{"formula": "SrCaHfRuO6", "sg": "F-43m", "xc": "PBE", "density [g/cm³]": 6.419, "mean distance to the nearest neighbour [Å]": 2.157, "lattice constant a [Å]": 8.045, "mean distance from the Ru site to its 6 nearest neighbours [Å]": 1.976}
{"formula": "PbCP2H5I3", "sg": "Amm2", "xc": "r2SCAN", "density [g/cm³]": 3.632, "mean distance to the nearest neighbour [Å]": 1.893, "lattice constant a [Å]": 7.132, "lattice constant b [Å]": 9.184, "lattice constant c [Å]": 9.309, "mean distance from the Pb site to its 2 nearest neighbours [Å]": 3.049}
{"formula": "Ga2GeSiO7", "sg": "Cm", "xc": "PBEsol", "density [g/cm³]": 4.822, "mean distance to the nearest neighbour [Å]": 1.722, "lattice constant a [Å]": 6.389, "lattice constant b [Å]": 8.085, "lattice constant c [Å]": 4.929, "β of the conventional cell [°]": 107.7}
{"formula": "In3Al2BP6", "sg": "Cm", "xc": "PBE", "density [g/cm³]": 3.799, "mean distance to the nearest neighbour [Å]": 2.298, "lattice constant a [Å]": 20.68, "lattice constant b [Å]": 3.906, "lattice constant c [Å]": 6.441, "β of the conventional cell [°]": 90.11}
{"formula": "ordered PbS0.5Se0.5", "sg": "R-3m", "xc": "rev-vdW-DF2", "density [g/cm³]": 7.825, "mean distance to the nearest neighbour [Å]": 3.013, "lattice constant a [Å]": 4.288, "lattice constant c [Å]": 21.00, "shortest distance from Pb to another atom [Å]": 2.993}
{"formula": "HfSn2S3Se3", "sg": "Cm", "xc": "r2SCAN+rVV10", "density [g/cm³]": 5.608, "mean distance to the nearest neighbour [Å]": 2.597, "lattice constant a [Å]": 19.49, "lattice constant b [Å]": 3.722, "lattice constant c [Å]": 6.115, "β of the conventional cell [°]": 90.98}
{"formula": "NaLaHf2O6", "sg": "Imm2", "xc": "r2SCAN", "density [g/cm³]": 7.774, "mean distance to the nearest neighbour [Å]": 2.129, "lattice constant a [Å]": 5.745, "lattice constant b [Å]": 8.017, "lattice constant c [Å]": 5.703, "mean distance from the Hf site to its 6 nearest neighbours [Å]": 2.071}
{"formula": "WReS2Te2", "sg": "P-6m2", "xc": "PBE+D3(BJ)", "density [g/cm³]": 9.580, "mean distance to the nearest neighbour [Å]": 2.569, "lattice constant a [Å]": 3.242, "lattice constant c [Å]": 13.13, "mean distance from the W site to its 6 nearest neighbours [Å]": 2.428}
{"formula": "MgPt3O6", "sg": "Cmmm", "xc": "PBEsol", "density [g/cm³]": 10.55, "mean distance to the nearest neighbour [Å]": 2.006, "lattice constant a [Å]": 7.065, "lattice constant b [Å]": 9.875, "lattice constant c [Å]": 3.183, "mean distance from the Mg site to its 8 nearest neighbours [Å]": 2.275}
{"formula": "TiSi2O6", "sg": "C222", "xc": "LDA", "density [g/cm³]": 2.387, "mean distance to the nearest neighbour [Å]": 1.634, "lattice constant a [Å]": 5.123, "lattice constant b [Å]": 9.369, "lattice constant c [Å]": 5.798, "mean distance from the Ti site to its 4 nearest neighbours [Å]": 1.790}
{"formula": "SnZnO2", "sg": "P4/nmm", "xc": "rev-vdW-DF2", "density [g/cm³]": 5.251, "mean distance to the nearest neighbour [Å]": 2.141, "lattice constant a [Å]": 3.942, "lattice constant c [Å]": 8.795, "mean distance from the Zn site to its 4 nearest neighbours [Å]": 2.012}
{"formula": "Ge2Sb2Se5", "sg": "P-3m1", "xc": "rev-vdW-DF2", "density [g/cm³]": 5.750, "mean distance to the nearest neighbour [Å]": 2.814, "lattice constant a [Å]": 4.027, "lattice constant c [Å]": 16.11, "mean distance from the Sb site to its 6 nearest neighbours [Å]": 2.912}
{"formula": "Na3NbO8", "sg": "I-42m", "xc": "PBE", "density [g/cm³]": 3.075, "mean distance to the nearest neighbour [Å]": 1.772, "lattice constant a [Å]": 6.229, "lattice constant c [Å]": 8.070, "mean distance from the Na site to its first shell of neighbours [Å]": 2.757}
{"formula": "CoPd2Ni", "sg": "Cmmm", "xc": "PBE", "density [g/cm³]": 10.33, "mean distance to the nearest neighbour [Å]": 2.642, "lattice constant a [Å]": 5.397, "lattice constant b [Å]": 7.320, "lattice constant c [Å]": 2.690, "mean distance from the Pd site to its 12 nearest neighbours [Å]": 2.659}
{"formula": "NbP", "sg": "Fm-3m", "xc": "PBEsol", "density [g/cm³]": 6.501, "mean distance to the nearest neighbour [Å]": 2.510, "lattice constant a [Å]": 5.021, "mean distance from the P site to its 6 nearest neighbours [Å]": 2.510, "experiment": "NbP (tetragonal, I41md): density = 6.5 g/cm³ (298 K)"}
{"formula": "TaWO5", "sg": "Pmma", "xc": "PBE", "density [g/cm³]": 8.303, "mean distance to the nearest neighbour [Å]": 1.923, "lattice constant a [Å]": 7.512, "lattice constant b [Å]": 3.852, "lattice constant c [Å]": 6.148, "mean distance from the Ta site to its 6 nearest neighbours [Å]": 1.992}
{"formula": "MnFePt6", "sg": "Fm-3m", "xc": "PBE", "density [g/cm³]": 17.68, "mean distance to the nearest neighbour [Å]": 2.771, "lattice constant a [Å]": 7.837, "mean distance from the Pt site to its 12 nearest neighbours [Å]": 2.771}
{"formula": "GaAlO3", "sg": "R32", "case": "ordered R32 structure with 75% unlike-atom pairs", "xc": "PBEsol", "density [g/cm³]": 5.253, "mean distance to the nearest neighbour [Å]": 1.897}
{"formula": "Rb2CaZnF6", "sg": "P4/mmm", "xc": "PBEsol", "density [g/cm³]": 4.112, "mean distance to the nearest neighbour [Å]": 2.252, "lattice constant a [Å]": 4.326, "lattice constant c [Å]": 8.425, "mean distance from the Rb site to its 12 nearest neighbours [Å]": 3.033}
{"formula": "VPt3S8", "sg": "P2/m", "xc": "PBE+D3(BJ)", "density [g/cm³]": 7.084, "mean distance to the nearest neighbour [Å]": 2.383, "lattice constant a [Å]": 4.916, "lattice constant b [Å]": 3.503, "lattice constant c [Å]": 12.15, "β of the conventional cell [°]": 90.01}
{"formula": "RbGaTe2", "sg": "P6_3/mmc", "xc": "PBEsol", "density [g/cm³]": 5.396, "mean distance to the nearest neighbour [Å]": 3.039, "lattice constant a [Å]": 4.142, "lattice constant c [Å]": 17.00, "mean distance from the Ga site to its 6 nearest neighbours [Å]": 2.849}
{"formula": "SnPbSeTe", "sg": "R3m", "xc": "rVV10", "density [g/cm³]": 6.891, "mean distance to the nearest neighbour [Å]": 3.130, "lattice constant a [Å]": 4.494, "mean distance from the Pb site to its 6 nearest neighbours [Å]": 3.209}
{"formula": "Hf5NbN6", "sg": "C2/m", "xc": "r2SCAN", "density [g/cm³]": 12.99, "mean distance to the nearest neighbour [Å]": 2.221, "lattice constant a [Å]": 5.521, "lattice constant b [Å]": 9.551, "lattice constant c [Å]": 5.488, "β of the conventional cell [°]": 109.2}
{"formula": "face-centered cubic Mo", "xc": "PBEsol", "density [g/cm³]": 10.27, "mean distance to the nearest neighbour [Å]": 2.800, "lattice constant a [Å]": 3.959, "mean distance from the Mo site to its 12 nearest neighbours [Å]": 2.800, "experiment": "Mo (bcc, Im-3m): density = 10.2 g/cm³ (298 K)"}
{"formula": "rock salt RbI", "xc": "r2SCAN", "density [g/cm³]": 3.476, "mean distance to the nearest neighbour [Å]": 3.702, "lattice constant a [Å]": 7.404, "mean distance from the Rb site to its 6 nearest neighbours [Å]": 3.702, "experiment": "density = 3.569 g/cm³ (cubic, single crystal, 260 K), a = 7.34 Å (rock-salt, 298 K, powder X-ray diffraction)"}
{"formula": "CsCl-type InRh", "xc": "PBE", "density [g/cm³]": 10.65, "mean distance to the nearest neighbour [Å]": 2.804, "lattice constant a [Å]": 3.238, "mean distance from the In site to its 8 nearest neighbours [Å]": 2.804, "experiment": "a = 3.2 Å (CsCl type (B2))"}
{"formula": "W5N6", "sg": "P63/mcm", "xc": "PBE", "density [g/cm³]": 14.10, "mean distance to the nearest neighbour [Å]": 2.124, "lattice constant a [Å]": 4.929, "lattice constant c [Å]": 11.23, "mean distance from the W site to its 6 nearest neighbours [Å]": 2.147}
{"formula": "ZnGeO2", "sg": "P4mm", "xc": "rev-vdW-DF2", "density [g/cm³]": 4.982, "mean distance to the nearest neighbour [Å]": 2.051, "lattice constant a [Å]": 3.830, "lattice constant c [Å]": 11.59, "mean distance from the Ge site to its 4 nearest neighbours [Å]": 2.143}
{"formula": "ZnSc2O4", "sg": "Fd-3m", "case": "-1% equibiaxial strain in (001)", "xc": "PBEsol", "density [g/cm³]": 4.479, "mean distance to the nearest neighbour [Å]": 2.030, "shortest distance from Sc to its first shell of neighbours [Å]": 2.090, "longest distance from Sc to its first shell of neighbours [Å]": 2.103, "strain normal to the (001) plane [%]": 1.011}
{"formula": "MgAgAuSn", "sg": "F-43m", "xc": "PBEsol", "density [g/cm³]": 9.800, "mean distance to the nearest neighbour [Å]": 2.910, "lattice constant a [Å]": 6.721, "mean distance from the Au site to its 8 nearest neighbours [Å]": 2.910}
{"formula": "PtOS", "sg": "Cmmm", "xc": "PBE", "density [g/cm³]": 9.104, "mean distance to the nearest neighbour [Å]": 2.155, "lattice constant a [Å]": 6.492, "lattice constant b [Å]": 7.847, "lattice constant c [Å]": 3.482, "mean distance from the Pt site to its first shell of neighbours [Å]": 2.092}
{"formula": "Fe5CoTe6", "sg": "P-3m1", "xc": "PBE", "density [g/cm³]": 8.288, "mean distance to the nearest neighbour [Å]": 2.603, "lattice constant a [Å]": 4.093, "mean distance from the Te site to its 6 nearest neighbours [Å]": 2.683}